crystal & space group & system & functional & remark & result \\
\hline
monoclinic C2H6Te6 & P21/c & - & SevenNet-0 (machine-learned potential) & doubtful: it includes the strain energy of another functional's geometry & ΔE_f 0.42 eV/atom \\
orthorhombic In2BiS4 & Imma & +3% uniaxial strain along [010] & r2SCAN & - & energy relative to the unstrained structure 1.747 meV per atom; axial stress under uniaxial loading (tensile positive) 0.671 GPa \\
rhombohedral ordered Mg0.5Cd0.5S0.5Se0.5 & R3m & +0.75% uniaxial strain along [0001] & OFR2 & - & theoretical direct gap E_g,dir 1.368 eV \\
LaZnAlGaPb & P4mm & - & PBEsol & - & ΔE_f -0.29 eV/atom \\
orthorhombic Cs3PO2S2 & Imm2 & - & PBEsol & - & volume 29.5 Å3/atom \\
trigonal AgAu2CuIn2 & P3m1 & - & PET-OMat-S (machine-learned potential) & - & volume 18.6 Å3/atom \\
Hf6Co4Cu5Au & Amm2 & -2.4% uniaxial strain along [001] & r2SCAN & - & cell parameter a 6.420 Å; b-axis lattice constant 11.72 Å; c-axis length 6.532 Å; crystallographic density D_x 12.30 g/cc; average nearest-neighbour interatomic distance 2.547 Å; shortest bond length from Hf to its first coordination sphere 2.546 Å \\
hexagonal Re3Se2Te4 & P-6m2 & - & rVV10 & - & volume 25.8 Å3/atom \\